DFT results

Calculations on ordered ZrIn$_{0.5}$Ga$_{0.5}$ (space group P4/mmm, #123) with DFT (PBEsol) yield a density of states within about 0.4 eV of the Fermi level of 0.608 states/eV per atom. With DFT-LDA, we obtain for a (001) film of La2Au4Ag3 (about 7 Å thick (on the ordered crystal's own axes), with Pt for the outermost Au) a work function of 4.24 eV. Calculations on the (100) surface of Sr2Cu2CoO2Se2 (space group I4/mmm) (7.8 Å film) with DFT (PBEsol) yield a net moment of 0.25 μB per atom. With DFT (PBEsol), we obtain for the (100) surface plane of YbMgGe (space group Pnma, #62) (thickness t = 10.8 Å) a work function of 2.37 eV. Calculations on the neutral Sr self-interstitial ($\mathrm{Sr_{i}}$) in BaSr$_2$Hf$_3$O$_9$ (space group P4/mmm, #123) (30-atom cell, chemical potentials of the pure elements) with LAK (remark: doubtful: it includes the strain energy of another functional's geometry) yield a defect formation energy of 9.06 eV. Calculations on the (100) surface plane of PtGaSi (space group P4/nmm, #129) (thickness t = 10.2 Å) with HISS (remark: doubtful) yield a density of states within about 0.2 eV of the Fermi level of 0.328 states/eV per atom. With r2SCAN meta-GGA, we obtain for MgCu$_6$Al (space group P$\bar{6}$m2, #187) a density of states within about 0.4 eV of the Fermi level of 0.287 states/eV per atom. Calculations on a neutral missing Ni atom ($\mathrm{v_{Ni}}$) in PdNiZn$_5$ (space group P4/mmm, #123) (28-atom cell, chemical potentials of the pure elements) with MACE-MPA-0 (machine-learned potential) (remark: doubtful: it relaxed to a cell whose proportions differ from the given one's by over 8%) yield a defect formation energy of 0.44 eV. Calculations on Ti5SiO12 (space group P1) with rigid-ion Morse (force field) (remark: doubtful) yield an energy of mixing from SiO2 and TiO2 in the C2/c structure of 8.957 meV/atom. With DFT-LDA, we obtain for ZrV$_3$N$_4$ (space group Pm$\bar{3}$m, #221) a calculated band gap of 0.00 eV. Calculations on the (001) surface plane of NbSn (space group Cmcm, #63) (thickness t = 4.4 Å) with MS-PBEl yield a density of states within about 0.2 eV of the Fermi level of 0.985 states/eV per atom. With PBEsol+U, we obtain for Cl replacing O ($\mathrm{Cl_{O}}$) in nickel germanate (Ni$_2$GeO$_4$) (space group Fd$\bar{3}$m, #227) (site fraction 1/32) a net spin moment of the cell of 31.01 μB and a largest spin moment on one atom of 1.793 μB. Calculations on Ta$_2$SnTe$_6$ (space group C2/m, #12) with DFT-LDA yield a density of states within about 0.4 eV of the Fermi level of 0.471 states/eV per atom. With r2SCAN meta-GGA, we obtain for a neutral O interstitial defect ($\mathrm{O_{i}}$) in HfTa$_3$C$_2$ (space group P6$_3$/mmc, #194) (48-atom host supercell) a largest shift of a host atom of 0.041 Å. With DFT (PBEsol), we obtain for rock-salt neptunium nitride a density of states within about 0.2 eV of the Fermi level of 1.978 states/eV per atom, a mean Fermi velocity of 1.681 10⁵ m/s, a spin polarisation near the Fermi level of 69.92 % and a largest spin moment on one atom of 2.377 μB. In experiments on it, the ordered moment is 1.4 μB (for Np). Calculations on the (010) surface plane of CaAs$_2$ (space group P2$_1$/m, #11) (thickness t = 3.8 Å) with SCAN yield a work function of 4.11 eV. Calculations on PtPdSi$_4$ (space group R$\bar{3}$m, #166) with DFT-LDA yield a density of states within about 0.2 eV of the Fermi level of 0.325 states/eV per atom. With PBEsol+D3(BJ), we obtain for the (11-20) surface of CsLaTe2 (space group R3m) (9.3 Å film) (remark: doubtful: it includes the strain energy of another functional's geometry) a surface energy of 0.64 J/m². Calculations on ScNi$_2$Cu$_4$ (space group I4/mmm, #139) with r2SCAN meta-GGA yield a lattice constant a of 6.101 Å and a lattice constant c of 4.719 Å. With HSE12s, we obtain for an isolated sheet of SnPt$_2$Se$_6$ an electron affinity of 4.18 eV. With DFT-LDA, we obtain for the (010) surface plane of AgIn$_5$ (space group Cmmm, #65) (thickness t = 19.6 Å) (remark: doubtful: it includes the strain energy of another functional's geometry) a surface energy of 0.45 J/m². With HSE06 hybrid DFT, we obtain for Na9Ta2VTe12 (space group P3m1) an energy of formation of -0.71 eV per atom. Calculations on a neutral missing N atom ($\mathrm{v_{N}}$) (site 4 of 4) in ordered Sc$_{0.125}$In$_{0.75}$Ga$_{0.125}$N (space group C2/m, #12) (32-atom cell, chemical potentials of the pure elements) with SevenNet-0 (machine-learned potential) yield a defect formation energy of 1.12 eV. Calculations on the (110) surface plane of Ca$_2$MgAu (space group P4/mmm, #123) (thickness t = 10.2 Å) with DFT (PBEsol) (remark: doubtful) yield a density of states within about 0.2 eV of the Fermi level of 0.800 states/eV per atom. With DFT (PBEsol), we obtain for Sn replacing Al ($\mathrm{Sn_{Al}}$) (site 1 of 5) in ordered W$_{0.5}$Mo$_{0.5}$Al$_5$ (space group P312, #149) (site fraction 1/30) a substitution energy of 1.13 eV. Calculations on a neutral missing Al atom ($\mathrm{v_{Al}}$) in YAlGe (space group I4/mmm, #139) (30-atom host supercell) with mTASK yield a density of states within about 0.4 eV of the Fermi level of 0.287 states/eV per atom. With HSE06 hybrid DFT, we obtain for Sr replacing Ca ($\mathrm{Sr_{Ca}}$) in calcium sulfate (CaSO$_4$) (space group I4$_1$/a, #88) (site fraction 1/8) a calculated widest gap near the Fermi level of 8.187 eV and a calculated gap between filled and empty levels of 8.187 eV. With HSE06 hybrid DFT, we obtain for Li substituting for Cu in ZrAuCu (space group P-6m2) (1 in 12) a density of states within about 0.4 eV of the Fermi level of 0.514 states/eV per atom. With PET-MAD-S 1.6 (machine-learned potential), we obtain for HfCu$_4$Zn$_4$ (space group I4/mmm, #139) (remark: doubtful: it relaxed to a cell whose proportions differ from the given one's by over 8%) a bulk modulus of 113 GPa. Calculations on Au substituting for Rh (14-fold site) in Sc3RhPt3 (space group R-3) (1 in 4) with HSE06 hybrid DFT yield a substitution energy of 0.16 eV. Calculations on a neutral missing Rb atom ($\mathrm{v_{Rb}}$) in Rb$_2$NaP (space group P6$_3$/mmc, #194) (32-atom host supercell) with DD-r²SCANH yield a calculated gap between filled and empty levels of 0.000 eV, a net spin moment of the cell of 1 μB and a largest spin moment on one atom of 0.135 μB. With r²SCAN+SOC, we obtain for a neutral Zr-on-Hf antisite defect ($\mathrm{Zr_{Hf}}$) (site 1 of 2) in Hf$_4$Zr$_3$C$_7$ (space group R$\bar{3}$m, #166) (42-atom host supercell) a density of states within about 0.4 eV of the Fermi level of 0.130 states/eV per atom.